First-principles data

At the r2SCAN level, a (103)-oriented ZnGeAsP surface (I212121, No. 24) (remark: may be polar) shows a specific surface energy of 0.89 J/m2. According to r²SCAN+rVV10, a (10-3)-oriented ZrSe3 surface (P21/m, No. 11) has a specific surface energy of 0.33 J/m2. At the r²SCAN+rVV10 level, a (102)-oriented ErBiCl6 surface (Amm2, No. 38) shows a specific surface energy of 0.23 J/m2. According to r2SCAN, a (11-23)-oriented Nb3Mo13 surface (R-3m, No. 166) has a specific surface energy of 3.27 J/m2.